* K2SnBr4(100) (space group C2/m), 12.4 Å thick: HSE06 electron affinity 3.24 eV
* Cs2Ca2PAs (space group P4mm), neutral missing Cs atom (next to 2 As, 4 Ca, 4 Cs and 4 P), 48 atoms per supercell: r2SCAN mean outward shift of the defect site's first shell of neighbours -0.084 Å, largest shift of a host atom 0.303 Å
* SrPdP(11-20) (space group P6_3/mmc), 10.2 Å thick: HSE06 (remark: doubtful: it includes the strain energy of another functional's geometry) surface energy 1.10 J/m2
* alpha-MgCl2 (space group R-3m), freestanding sheet, 2-layer: PET-OMat-S+D3(BJ) (machine-learned potential) cleavage energy 0.21 J/m2
* Ni3Si (space group Pm-3m), Al substituting for Ni, 1 in 24: r2SCAN density of states within about 0.4 eV of the Fermi level 0.482 states/eV per atom
* Th3P4-type Pa3As4: HSE06 density of states within about 0.4 eV of the Fermi level 0.981 states/eV per atom
* Ru2CoAl3 (space group Fmmm): r2SCAN lattice constant a 5.857 Å, lattice constant b 5.858 Å, lattice constant c 17.71 Å
* layered LiNbO2, Ir substituting for Li, 25% Ir doping: HSE06 (remark: doubtful: the moment doesn't fit the electron count, so bands are partly filled on this k-mesh) theoretical gap between filled and empty levels 0.000 eV, net spin moment of the cell 1.876 μB, largest spin moment on one atom 1.754 μB
* SrSiO3 (space group Pm-3m), S substituting for O, 1/24 substitution: r2SCAN substitution energy 5.51 eV
* Ta8W (space group I4/mmm), neutral missing Ta atom (8-fold site), W-rich limit, 27-atom supercell: r2SCAN formation energy 3.15 eV
* Nb3B2 (space group P4/mbm), Al substituting for Nb (6-fold site), 1/18 substitution: r²SCAN+D3(BJ)-ATM density of states within about 0.4 eV of the Fermi level 0.322 states/eV per atom
* CaPt3B (space group P-6m2): mTASK density of states within about 0.4 eV of the Fermi level 0.176 states/eV per atom
* Si5C2Sn3 (space group Cm), neutral Sn antisite on the Si site (next to 3 Si and 1 Sn), 30-site supercell, all Δμ = 0 relative to the elemental phases: MS-B86bl (remark: doubtful: it includes the strain energy of another functional's geometry) formation energy 0.47 eV
* CsInVCl6 (space group P312): MACE-MPA-0 (machine-learned potential) (remark: not the ground state) volume 33.9 Å³/atom
* FePtPdNi5 (space group Pmmm), neutral missing Ni atom (next to 2 Fe, 8 Ni and 2 Pt), 32-site supercell, all Δμ = 0 relative to the elemental phases: r²SCAN+rVV10 formation energy 1.89 eV
* Zr5Sn3Si (space group P6_3/mcm), neutral Sn antisite on the Si site, 36 atoms per supercell: PBEsol density of states within about 0.4 eV of the Fermi level 0.582 states/eV per atom